Computed values

When trigonal CuGaS₂ in P3m1 is calculated with PET-OMAD-S (machine-learned potential), the heat of formation is -0.44 eV per atom.
We ran PET-OMat-S (machine-learned potential) on tetragonal C₄Ta₃Ti in P4/mmm and found that its volume is 11.0 Å3/atom.
We ran PBEsol on rhombohedral HgO₂Sr in R-3m (-1.5% (0001) biaxial strain) and found that its VRH shear modulus G is 14.19 GPa, its E_VRH is 39.78 GPa, its C11 is 81.83 GPa, its C12 is 39.25 GPa and its C13 is 55.76 GPa.
When ScAlN2 in R-3m is calculated with PBEsol, the lattice parameter a is 3.033 Å, the c is 14.70 Å, the density ρ is 4.252 g/cc, the ⟨d_NN⟩ is 2.111 Å, the minimum distance from Sc to its nearest neighbors is 2.193 Å and the largest Sc–ligand distance in the first coordination shell is 2.193 Å.
When cubic ordered ZnSe₀.₇₅S₀.₂₅ in P-43m is calculated with PBE, the mixing energy relative to ZnSe and ZnS in the F-43m structure is 7.224 meV/atom.
When hexagonal Mo₃N₄Ta in P-6m2 is calculated with RPBE, the average DOS within approximately ±0.2 eV of the Fermi level is 0.338 states/eV per atom.
When rhombohedral ordered Sc₀.₅Ga₀.₅N in R-3m is calculated with PBEsol on HSE06 bands+SOC (remark: doubtful), the orientation-averaged electron mobility at room temperature is 272.1 cm² V⁻¹ s⁻¹, the 300 K electron mobility parallel to the basal plane is 263.7 cm² V⁻¹ s⁻¹, the electron mobility along the c axis at room temperature is 288.8 cm² V⁻¹ s⁻¹, the average in-plane electron mobility at room temperature (strain plane) is 263.7 cm² V⁻¹ s⁻¹, the μ_e at room temperature (⊥ strained plane) is 288.8 cm² V⁻¹ s⁻¹ and the directionally averaged hole mobility at room temperature is 115.8 cm² V⁻¹ s⁻¹.
We ran LDA on AuCuAl in F-43m and found that its softest optical mode frequency at q = 0 (negative if unstable) is 165.9 cm⁻¹.